MnCo4Ni3 [P-4m2], Fe substituting for Co (site 3 of 3), 12.5% Fe by vdW-DF-C09 → density of states N(E) averaged over approximately E_F ± 0.4 eV 1.216 states/eV per atom, spin polarization around the Fermi energy -16.95 %, total magnetic moment per cell 21.95 μB, largest atomic spin magnetic moment 2.707 μB
Ru3Co [#221] by AM05 → density of states N(E) averaged over approximately E_F ± 0.4 eV 1.178 states/eV per atom
Mo2WNbSe8 [#25] by r2SCAN meta-GGA → density of states N(E) averaged over approximately E_F ± 0.4 eV 0.254 states/eV per atom
PbSi2CGe2 [#8] by r2SCAN meta-GGA → density of states N(E) averaged over approximately E_F ± 0.4 eV 0.210 states/eV per atom
Nb5Hf3N8 [#25], O on the N site (site 2 of 4), 1 out of 16 by DFT (PBEsol) → density of states N(E) averaged over approximately E_F ± 0.4 eV 0.293 states/eV per atom
WTi [#221], neutral W-site vacancy, 32 atoms per supercell by PW91 → density of states N(E) averaged over approximately E_F ± 0.4 eV 1.437 states/eV per atom
zinc germanium diarsenide (ZnGeAs2) [#160] by DFT (PBE) → density of states N(E) averaged over approximately E_F ± 0.4 eV 0.158 states/eV per atom
WTaS2Se2 [#156] by r2SCAN meta-GGA → density of states N(E) averaged over approximately E_F ± 0.4 eV 0.339 states/eV per atom
AlRh3 [#194], Cd on the Al site, 1 out of 6 by DFT-LDA → density of states N(E) averaged over approximately E_F ± 0.4 eV 0.981 states/eV per atom
Pt4Pd2Ge3 [#38] by DFT (PBE) → density of states N(E) averaged over approximately E_F ± 0.4 eV 0.228 states/eV per atom
rock-salt hafnium(III) nitride by r2SCAN meta-GGA → density of states N(E) averaged over approximately E_F ± 0.4 eV 0.297 states/eV per atom
Al2AsN [Cm], Ga substituting for Al (site 3 of 4), 1 in 16 by DFT (PBEsol) → density of states N(E) averaged over approximately E_F ± 0.4 eV 0.057 states/eV per atom